Q: What does r²SCAN give for α-copper indium selenide?
A: The lowest optical phonon at the zone centre (negative if imaginary) is 57.58 cm⁻¹.

Task: estimate the RPBE result for MnCoPt3Pd3 (space group P-4m2).
Answer: density of states within about 0.2 eV of the Fermi level 1.096 states/eV per atom, spin polarisation near the Fermi level -23.47 % and largest spin moment on one atom 3.781 μB

Task: estimate the GLLB-SC result for Ge3Si13 (space group Cm) (-0.8% biaxial strain in the (001) plane).
Answer: mean electron mass 0.29 electron masses

Q: What does PET-OMat-S (machine-learned potential) give for Ti5TaAl2C4 (space group P3m1) (+2.4% biaxial strain in the (0001) plane)?
A: The volume is 13 Å³ per atom.

Task: estimate the PBE result for LiPtO6Cl (space group P312).
Answer: volume 11 Å³ per atom

Q: What does PBEsol give for Lu4Ti3O12 (space group R-3)?
A: The calculated band gap is 2.7 eV.

Q: What does PW91 give for RbLiTaNbO6 (space group R3m)?
A: The mean electron mass is 0.76 electron masses.

Task: estimate the rev-vdW-DF2 result for W2Sn2SeTe7 (space group Pm).
Answer: mean distance from the Sn site to its 8 nearest neighbours 3.176 Å

Task: estimate the PBEsol result for AuInFe4Se8 (space group F-43m).
Answer: volume 19 Å³ per atom

Task: estimate the GW (G₀W₀@PBE) result for Pb2ZnS3 (space group P3m1).
Answer: calculated band gap 1.4 eV

Task: estimate the RPBE result for MoSbI (space group P-6m2).
Answer: density of states within about 0.2 eV of the Fermi level 1.079 states/eV per atom

Q: What does r²SCAN give for PtNi4CuAl6 (space group Pm) (remark: doubtful: it includes the strain energy of another functional's geometry)?
A: The energy of formation is -0.7 eV per atom.

Task: estimate the r²SCAN result for TiZr2Ta5Si4 (space group Cmm2).
Answer: volume 17 Å³ per atom

Q: What does BLYP give for ScGaAl2N4 (space group Pm)?
A: The calculated band gap is 3.1 eV.

Task: estimate the PET-OMat-S (machine-learned potential) result for Co3Ni (space group Pm-3m).
Answer: volume 11 Å³ per atom

Q: What does PET-OMAD-S (machine-learned potential) give for RuSi2 (space group Fm-3m) (remark: doubtful: the cell is unstable against strain in DFT)?
A: The bulk modulus is 171 GPa.